Q: What does r2SCAN+D4 give for NO$_2$ (No. 160)?
A: The theoretical density is 2.00 g/cm³.
In experiments on NO2 (solid, Im-3), the density is 1.979 g/cm³ (78 K).

Task: estimate the r2SCAN+U result for Ca$_2$CrO$_4$ (No. 62) (remark: the magnetic order is undecided).
Answer: maximum on-site magnetic moment 1.51 Bohr magnetons, magnetisation μ$_{0M}$ 0.00 T and energy of the lowest non-ferromagnetic order relative to the ferromagnetic state -0.4 meV per magnetic atom

Task: estimate the r2SCAN+rVV10 result for PdNb$_2$S$_6$ (No. 12).
Answer: formation enthalpy -0.97 eV atom⁻¹

Q: What does r2SCAN+D4 give for CuCd(OH)$_4$ (No. 4)?
A: The theoretical density is 4.54 g/cm³ and the decomposition energy ΔE$_d$ (compound minus competing phases) is 47 meV/atom.